transition-state theory on HSE06-D3(BJ)//r2SCAN+rVV10 run on amorphous HfO2 with 6.7 OH/nm², reaction SiH3Me → SiH2Me* + H* (SiH3Me = methylsilane), cell footprint 1.19 nm², gas pressure set to 10 Pa (remark: r2SCAN+rVV10 missed its lab check on sticking probabilities; one patch of a glass that a learned potential made; with estimated vibrations) finished: log10 of the rate constant of the reaction from the adsorbed state in s⁻¹ (250 °C) = 3.8
r²SCAN run on amorphous In-Zn oxide (In:Zn = 1:5), O atom (bonded to 2 In and 1 Zn; to 2 In and 2 Zn without the defect; 1.91 Å from the defect) at an O vacancy holding two H (charge +2; as one H on metal and a hydroxyl; the missing O was bonded to 3 In; nearest metals In at 2.1 Å, In at 2.2 Å, In at 2.9 Å, Zn at 3.5 Å and In at 3.6 Å) (remark: not checked against measurements; a learned potential made the glass; without the cell's charged background, about 0.2 eV higher per unit of positive charge; with the core hole its sign may differ) finished: initial-state O 1s binding-energy shift (relative to its element's mean in the defect-free film) = 0.00 eV, initial-state O 1s binding-energy shift (relative to the same atom without the defect) = 0.03 eV
a mean-field microkinetic model on r2SCAN+rVV10//rev-vdW-DF2 (worse than guessing on published processes) run on thermal atomic layer deposition of RuAl from Ru(CO)5, followed by AlCl3 and then H2, on the Al-terminated RuAl(100) surface, doses: 10 Pa for 2 s then 100 Pa for 10 s then 100 Pa for 10 s, with 5 s purges (remark: this model missed its lab check; growth from the precursor alone may be false; the model has no sink for the precursor's carbon, so any that stays limits growth; no growth of RuAl, with solid Al2O3 favoured; that may be false, as this functional puts deposition too far uphill; not yet steady) finished: net Al growth per cycle (400 °C) = 0.023 atoms/nm², net Ru growth per cycle (400 °C) = 0.0089 atoms/nm²
rev-vdW-DF2 run on solid Ti(C5H4tBu)2Cl2, molecular lattice, space group P21, primitive-cell Z = 2 finished: density = 1.386 g/cm³, lattice constant along the unique axis = 12.666 Å
vdW-DF2 run on HfCl4 adsorbed on bare Ni(100), coverage 1.04 per nm², intact (remark: the same calculation in r2SCAN+rVV10 missed its lab check) finished: adsorption energy (negative if bound) = -1.27 eV
ωB97M(2)//PBE0-D3(BJ) run on gas-phase reaction SnMe3(NHtBu) → SnMe3 + NHtBu (remark: not checked against measurements) finished: bond dissociation enthalpy at 298 K = 306.9 kJ/mol
PBE0-D3(BJ)//ωB97X-D3(BJ) run on gas-phase dissociative electron attachment e⁻ + HfCl(OMe)3 → HfCl(OMe)2⁻ + OCH3 (remark: not checked against measurements) finished: thermochemical threshold energy at 0 K = 4.42 eV
transition-state theory on rev-vdW-DF2//r2SCAN+rVV10 run on clean Cu(111), reaction Hf(OtBu)4 → Hf(OtBu)3* + OtBu* (Hf(OtBu)4 = tetrakis(tert-butoxo)hafnium) at a full inhibitor layer of butanethiol (bound by BuSH → C4H9S* + ½ H2; 6.1 per nm²), cell footprint 1.48 nm², gas pressure set to 10 Pa (remark: not checked against measurements; a higher saddle may lie on the way; a product has no bond to the surface, and might desorb; a surface atom is drawn up, over an unknown barrier; an inhibitor lifts off the surface, over an unknown barrier; an unconfirmed saddle; includes a rearrangement of the surface; the inhibitors move aside, over an unknown barrier; with estimated vibrations) finished: log10 of the reverse rate constant in s⁻¹ (250 °C) = 10.4
r²SCAN run on α-quartz silica (space group P3221, no. 154), Pd diffusing interstitially, path: the lowest for long-range travel along one line, charge +1 (remark: not checked against measurements) finished: migration barrier = 0.34 eV
scalar-relativistic MP2 run on isolated neutral Nb–Cs atom pair, collision: head-on, energy: CM frame, electronic state: lowest found (remark: not checked against measurements) finished: distance of closest approach (at 30 eV) = 1.570 Å, distance of closest approach (at 100 eV) = 1.265 Å, distance of closest approach (at 300 eV) = 0.981 Å, distance of closest approach (at 1000 eV) = 0.712 Å, distance of closest approach (at 3000 eV) = 0.510 Å
r²SCAN run on aluminum arsenide (space group F-43m, no. 216), Mg substituting for Al at an intrinsic stacking fault (ISF) on (111), charge state -1 (remark: not checked against measurements) finished: segregation energy (on the site nearest the fault plane, negative if bound, from the side of the polar fault on which the guest's energy is lower) = -0.012 eV, segregation energy (on the lowest site near the fault, negative if bound, from the side of the polar fault on which the guest's energy is lower) = -0.017 eV
transition-state theory on r2SCAN+rVV10 run on amorphous TiO2 with 4.1 OH/nm², reaction O-H* + HfCl4 → O-HfCl3* + HCl at a full inhibitor layer of acetic acid (bound by AcOH + OH* → C2H3O2* + H2O; 4.1 per nm²), less one molecule per cell,, cell footprint 1.46 nm², gas pressure set to 10 Pa (remark: not checked against measurements; one patch of a glass that a learned potential made; with estimated vibrations) finished: Arrhenius activation energy of the reaction from the adsorbed state (250 °C) = 0.56 eV, log10 of the prefactor of the reaction from the adsorbed state in s⁻¹ (250 °C) = 13.1, log10 of the rate constant of the reaction from the adsorbed state in s⁻¹ (250 °C) = 7.7, log10 of the reverse rate constant in s⁻¹ (250 °C) = 12.4, Arrhenius activation energy of desorption of the gaseous product (250 °C) = 0.29 eV, log10 of the prefactor of desorption of the gaseous product in s⁻¹ (250 °C) = 15.8
ωB97M(2) with measured sublimation enthalpies and rev-vdW-DF2's formation energy of the solid run on the reaction MoOCl4(g) + 6 Si2Cl6(g) + H2(g) → MoSi2(s) + 10 SiCl4(g) + H2O(g) (remark: the same calculation in ωB97M-V missed its lab check) finished: reaction enthalpy at 298 K = -6.14 eV
r2SCAN+rVV10 run on amorphous Al2O3 with 7.2 OH per nm², MoCl5 adsorbed on a full inhibitor layer of hexafluoroacetylacetone (enol) (bound by Hhfac + OH* → C5HO2F6* + H2O; 2.7 per nm²), 1.11 nm² cell (remark: not checked against measurements; one patch of a glass that a learned potential made; the slab has a lower form) finished: molecular adsorption energy (negative if bound) = -0.50 eV
r²SCAN run on Si at the coincidence interface of Cu(111) with Ti-terminated TiN(111), most stable interstitial site, one solute atom per 0.66 nm², matched at 4:3 surface cells, rotated by 30°, TiN strained by -2.4% and -2.4% (remark: not checked against measurements; an idealized interface, with no sites tried inside the TiN) finished: segregation energy from a substitutional site in bulk Cu (negative if bound) = 0.24 eV
r²SCAN run on Pd2Si (space group P-62m), free-standing 0.79 nm diameter [0001] nanowire, 12 atoms per repeat, as Pd8Si4 finished: mean change in bond length on relaxing from the ideal cut = -2.0 %, largest distance between nuclei across the wire = 6.4 Å